DFT (PBE) run on Sr2NbTiO6 (P4/mmm, tetragonal), under uniaxial strain of -2% in the [001] direction finished: cell volume per atom = 12.7 Å^3/atom